| Formula | Space group | System | Method | Remark | Result |
|---|---|---|---|---|---|
| orthorhombic PbTlI$_3$ | #62 | - | PET-MAD-S 1.6 (machine-learned potential) | - | E$_{form}$ -0.92 eV/atom |
| rhombohedral Y$_5$SeP$_4$ | #166 | with the lattice vectors of Sc$_5$SeP$_4$ | r²SCAN | - | DOS within ~0.2 eV of E$_F$ 0.156 states/eV per atom |
| monoclinic NiW$_2$TiSi$_4$ | #6 | uniaxially strained by +2.4% along [010], zero transverse strain | r²SCAN | - | average nearest-neighbor distance ⟨d$_{NN}$⟩ 2.408 Å; shortest Ti–neighbor distance in the first coordination shell 2.547 Å; longest Ti bond length in the first coordination shell 2.748 Å |
| monoclinic Ru$_2$CaS$_5$O | #8 | uniaxial strain ε = -1% along [100] | r²SCAN | - | longest Ca bond length in the first coordination shell 2.222 Å; strain averaged over the two transverse directions 0.345 % |
| trigonal Sn$_2$PbSe$_3$ | #164 | - | r²SCAN | - | average volume per atom 28.0 A^3/atom |
| Hf3NbO8 | P-4m2 | -0.75% biaxial strain in the (001) plane | GGA-PBEsol | - | E$_{strain}$ 2.452 meV per atom; mean biaxial stress (tension positive) -4.728 GPa |
| trigonal BiLa$_3$Se$_2$ | #164 | under 1 GPa pressure | HSE | - | DOS within ~0.2 eV of E$_F$ 0.358 states/eV per atom |
| monoclinic AlInY$_2$N$_4$ | #12 | - | GGA-PBEsol | - | K$_0$ 182 GPa |
| tetragonal Li$_4$OBr$_2$ | #139 | +2% biaxial (110) strain at constant perpendicular cell length | HSE | - | average nearest-neighbor distance ⟨d$_{NN}$⟩ 2.159 Å; shortest Li–neighbor distance in the first coordination shell 1.878 Å; longest Li bond length in the first coordination shell 1.971 Å |
| orthorhombic Mo$_5$Al | #65 | under biaxial strain of -0.75% in the (010) plane | HSEsol | - | calculated band gap 0.00 eV |
| rhombohedral CrCsTe$_2$ | #160 | under 0.5 GPa pressure | GGA-PBEsol | - | length of lattice vector a 4.107 Å; unit-cell edge length c 25.20 Å; theoretical density 5.957 g/cm3; average nearest-neighbor distance ⟨d$_{NN}$⟩ 2.973 Å; shortest Te–neighbor distance in the first coordination shell 2.741 Å; longest Te bond length in the first coordination shell 2.749 Å |
| tetragonal YC$_2$ | #139 | +1.8% shear deformation between [100] and [001] | r2SCAN+D3(BJ)+SOC | - | DOS within ~0.2 eV of E$_F$ 0.240 states/eV per atom; mean Fermi speed 9.681 10⁵ m/s; E$_{strain}$ 0.168 meV per atom; stress in shear 0.216 GPa |
| Hf3ZrFe4 | P4/mmm | - | PET-OMat-S (machine-learned potential) | - | average volume per atom 15.5 A^3/atom |
| Ni3GeSe4 | Pc | - | PBEsol+DMFT | - | max. long-lived d moment (PM state) 0.309 μB; instantaneous d-shell moment (maximum over sites) 1.066 μB; m*/m$_{band}$ 1.851 |
| monoclinic SnPb$_5$Se$_6$ | #12 | - | r²SCAN | - | average volume per atom 29.2 A^3/atom |
| tetragonal In$_3$MgBa | #119 | under 3 GPa pressure | GGA-PBEsol | - | average volume per atom 26.6 A^3/atom |
| PbGeSi4N8 | I-4 | - | r²SCAN | - | average electron effective mass 0.43 m0 |
| ZrW2CrC4 | R3m | - | MACE-MPA-0 (machine-learned potential) | without LO-TO splitting | ω$_{max}$(Γ) 578 cm-1 |
| Ca3ZrTi2O9 | P-3m1 | - | rigid-ion Morse (force field) | - | lowest optical-branch frequency at the BZ center (negative for an imaginary mode) -122.9 cm-1 |
| rhombohedral Sc$_8$Se$_3$ | #166 | - | rev-vdW-DF2 | - | average volume per atom 22.7 A^3/atom |
| ordered TiW<sub>0.5</sub>Mo<sub>0.5</sub>S<sub>4</sub> | Pmm2, #25 | - | rMS-RPBEl | doubtful: it includes the strain energy of another functional's geometry | E$_{form}$ -0.88 eV/atom |
| Ge4SeTe3 | Cm | -2.4% biaxial strain in the (001) plane | HSE | - | calculated band gap 0.59 eV |
| tetragonal Al$_3$Cr$_4$ | #139 | under biaxial strain of -1.6% in the (001) plane | r²SCAN | doubtful | perpendicular strain ε$_⊥$ along the (001) normal 1.260 % |
| rhombohedral Hg$_3$BeS$_4$ | #160 | - | PET-OMAD-S (machine-learned potential) | - | E$_{form}$ -0.32 eV/atom |